Computed values

bare Pt(111), ordered monolayer of the amine C6H7N (R-NH2 → RNH2*, R = phenyl), 3.75 molecules per nm², 1 per cell
functional: rev-vdW-DF2
mean number of surface anchoring bonds: 1 per molecule
N(molecule)–Pt(surface) bond length: 2.20 Å

bare (111)-oriented silver surface, ordered monolayer of the phosphonic acid C6H2F5O3P (R-PO(OH)2 → RPO3H* + ½ H2, R = pentafluorophenyl), surface density 2.78 molecules per nm², 1 in each cell
functional: rev-vdW-DF2
mean number of surface anchoring bonds: 3 per molecule
mean bond length between adsorbate O and surface Ag: 2.41 Å

bare (110)-oriented tantalum surface, ordered monolayer of the sulfonic acid C6H6O3S (R-SO3H → RSO3* + ½ H2, R = phenyl), surface density 3.72 molecules per nm², 2 in each cell
functional: rev-vdW-DF2
remark: a ring has leant over, and binds through its carbons
mean number of surface anchoring bonds: 7 per molecule
mean bond length between adsorbate O and surface Ta: 2.19 Å
mean bond length between adsorbate C and surface Ta: 2.39 Å

bare TiN(100), ordered monolayer of the alkyne C8H6 (R-C≡CH → RCC* + ½ H2, R = phenyl), 3.2 molecules per nm², 2 per cell
functional: rev-vdW-DF2
mean number of surface anchoring bonds: 2 per molecule
mean bond length between adsorbate C and surface Ti: 2.34 Å

bare (111)-oriented aluminum surface, ordered monolayer of the thiol C2H6S (R-SH → RS* + ½ H2, R = ethyl), surface density 3.63 molecules per nm², 1 in each cell
functional: rev-vdW-DF2
mean number of surface anchoring bonds: 2 per molecule
mean bond length between adsorbate S and surface Al: 2.45 Å

bare Nb(110), ordered monolayer of the thiol C6H6S (R-SH → RS* + ½ H2, R = phenyl), 5.21 molecules per nm², 2 per cell
functional: rev-vdW-DF2
mean number of surface anchoring bonds: 3.5 per molecule
mean bond length between adsorbate S and surface Nb: 2.54 Å

4H-SiC(0001), with one OH on each top Si atom, ordered monolayer of the silanetriol C6H8O3Si (O-H* + R-Si(OH)3 → O-Si(OH)2R* + H2O, R = phenyl), 4.88 molecules per nm², 2 per cell
functional: rev-vdW-DF2
remark: on the hexagonally stacked one of this polytype's two terraces; the silanes aren't cross-linked
mean number of surface anchoring bonds: 1 per molecule
mean bond length between adsorbate Si and surface O: 1.68 Å

bare (0001)-oriented cobalt surface, ordered monolayer of the carboxylic acid C8H8O2 (R-COOH → RCOO* + ½ H2, R = benzyl), surface density 3.81 molecules per nm², 2 in each cell
functional: rev-vdW-DF2
mean number of surface anchoring bonds: 2 per molecule
mean bond length between adsorbate O and surface Co: 1.97 Å

bare (0001)-oriented ruthenium surface, ordered monolayer of the phosphonic acid C12H11O3P (R-PO(OH)2 → RPO3H* + ½ H2, R = biphenyl-4-yl), surface density 3.97 molecules per nm², 2 in each cell
functional: rev-vdW-DF2
mean number of surface anchoring bonds: 2.5 per molecule

bare (111)-oriented iridium surface, ordered monolayer of the amine C6H7N (R-NH2 → RNH2*, R = phenyl), surface density 5.24 molecules per nm², 2 in each cell
functional: rev-vdW-DF2
remark: not every molecule is bonded to the surface
mean number of surface anchoring bonds: 0.5 per molecule
N(molecule)–Ir(surface) bond length: 2.21 Å

pristine ZrN(100), ordered monolayer of the thiol C6H6S (R-SH → RS* + ½ H2, R = phenyl), surface density 3.18 molecules per nm², 1 in each cell
functional: rev-vdW-DF2
mean number of surface anchoring bonds: 3 per molecule
mean bond length between adsorbate S and surface Zr: 2.79 Å
C(molecule)–Zr(surface) bond length: 2.93 Å

bare rutile SnO2(110), ordered monolayer of the carboxylic acid C3H6O2 (R-COOH → RCOO* + H*, R = ethyl, H* on a surface anion), 2.33 molecules per nm², 1 per cell
functional: rev-vdW-DF2
remark: sensitive to the slab's thickness
mean number of surface anchoring bonds: 2 per molecule
mean bond length between adsorbate O and surface Sn: 2.18 Å

pristine α-Al2O3(1-102), ordered monolayer of C6H6O (R-OH → RO* + H*, R = phenyl, H* on a surface anion), surface density 4.11 molecules per nm², 2 in each cell
functional: rev-vdW-DF2
mean number of surface anchoring bonds: 1 per molecule
mean bond length between adsorbate O and surface Al: 1.83 Å